According to r2SCAN+rVV10, TbOI in P4/nmm has an n-type DOS effective mass of 5.6 mₑ, an effective conduction band density of states (300 K) of 3.4e+20 per cm³, an energy separation to the next conduction band of 0.00 eV, a m_h* of 0.70 mₑ, a m_h* (DOS) of 3.6 mₑ and an effective valence band density of states (300 K) of 1.7e+20 per cm³.
According to DFT-r2SCAN, K2SbBr5 in C2 has an E_g (r2SCAN, no SOC) of 1.90 eV.
According to DFT-r2SCAN, PtCoSr2N in P4/mmm has a minimum Co–N interatomic distance of 1.78 Å, a minimum Sr–N interatomic distance of 2.67 Å and a minimum Sr–Pt interatomic distance of 3.20 Å.
According to DFT-r2SCAN, OsMnPb2O8 in Cmmm has a net spin moment of 0.00 Bohr magnetons per atom.
According to DFT-r2SCAN, La2ScPt7P3 in I-4m2 has an E_f of -1.26 eV per atom.
At the r2SCAN+U level, CsVO5P in P212121 shows an average spin moment m_s per V site including the moments it induces of 1 μB.
According to DFT-r2SCAN, Zn13Sr in Fm-3c has a Sr 4d projected DOS at the Fermi level (states/eV per Sr atom) of 0.44 and a Zn 3d projected DOS at the Fermi level (states/eV per Zn atom) of 0.004.
According to r2SCAN+rVV10, AuTeI in P21/c has a hole mass m_h at 11 degrees from [101] of 1.1 mₑ, a m_h* (∥ b) of 1.3 mₑ and a hole mass m_h at 11 degrees from [10−1] of 2.6 mₑ.
According to DFT-r2SCAN, KSbO3-type Ir3Bi3O11 has a net spin moment of 0.00 Bohr magnetons per atom.
According to r2SCAN+rVV10, Ba6SbS4 in Cmcm has an average Bader volume of Ba of 30.7 Å^3, an average Bader volume of Sb of 59.4 Å^3 and an average Bader volume of S of 37.6 Å^3.
At the DFT-r2SCAN level, ThCr2Si2-type Co2SmP2 shows a 400–700 nm absorption cross section per volume of a sphere in water in the small-particle limit of 16 μm²/μm³ and a 700–1350 nm absorption cross section per volume of a sphere in water in the small-particle limit of 5.2 μm²/μm³.
According to DFT-HSE06, C6H10CuN8O6 in P-1 has a computed band gap E_g of 4.09 eV.
At the DFT-r2SCAN level, Zn2Pt3Ti in P-3m1 shows a real part of the dielectric function at 633 nm of -3.7 and an ε″(633 nm) of 15.
According to DFT-r2SCAN, Sr2Ru2Ga2C in C2/m has a 400–700 nm absorption cross section per volume of a sphere in water in the small-particle limit of 18 μm²/μm³ and a 700–1350 nm absorption cross section per volume of a sphere in water in the small-particle limit of 7.7 μm²/μm³.
According to DFT-r2SCAN, ZrSc2S3 in P63/mmc has a minimum Sc–S interatomic distance of 2.54 Å and a minimum Zr–S interatomic distance of 2.65 Å.
At the DFT-r2SCAN level, Au5Pd5Y2 in C2/m shows an electric field gradient (EFG) V_zz at yttrium nuclei of 1.79 ×10²¹ V/m² and a quadrupole asymmetry parameter for yttrium of 0.00.
According to DFT-r2SCAN, Ag6InSb in P-6m2 has an imaginary part of the dielectric constant due to interband transitions at 0.5 eV of 90, an imaginary part of the dielectric constant due to interband transitions at 0.75 eV of 57, an imaginary part of the dielectric constant due to interband transitions at 1 eV of 46, an imaginary part of the dielectric constant due to interband transitions at 1.25 eV of 47, an imaginary part of the dielectric constant due to interband transitions at 1.5 eV of 31 and an imaginary part of the dielectric constant due to interband transitions at 2 eV of 14.
At the DFT-r2SCAN level, Al8IrZr2 in P4/mmm shows a maximum ρλ over the transport axes of 28.0 ×10⁻¹⁶ Ω m².
According to DFT-HSE06, Cr3PdS6 in R-3 has a computed band gap E_g of 0.00 eV.
At the DFT-r2SCAN level, Pb3Pd5 in C2/c shows an average Bader volume of Pd of 17.7 Å^3 and an average Bader volume of Pb of 21.1 Å^3.
According to DFT-r2SCAN, LaMgPd4Sn2 in R-3m has an average La Bader charge of 1.60 e, an average Mg Bader charge of 1.61 e, an average Pd Bader charge of -0.94 e and an average Sn Bader charge of 0.28 e.
According to r2SCAN shifted to the HSE06 gap, AlRuCrZr in F-43m has a static refractive index n(0) of 5.12, an electronic dielectric constant of 26.2, a refractive index at 589 nm of 5.54, a photon energy hν at the 1 per micron onset of direct absorption of 0.68 eV, a computed excess of the optical onset over the energy gap of 0.01 eV and a photon energy hν at the 10 per micron onset of direct absorption of 1.07 eV.
At the DFT-r2SCAN level, ordered ScGa2.5Al0.5 in Pbam shows an electric field gradient (EFG) V_zz at scandium nuclei of -0.09 ×10²¹ V/m², a quadrupole asymmetry parameter for scandium of 0.26, a Sc quadrupolar coupling constant C_Q (absolute value) of 0.462 MHz, a highest NQR transition frequency for Sc of 0.098 MHz, an electric field gradient (EFG) V_zz at aluminum nuclei of 1.93 ×10²¹ V/m² and a quadrupole asymmetry parameter for aluminum of 0.13.
At the DFT-r2SCAN level, Zr3Ru4Zn in R-3m shows an average Zr Bader charge of 1.55 e, an average Ru Bader charge of -1.20 e and an average Zn Bader charge of 0.14 e.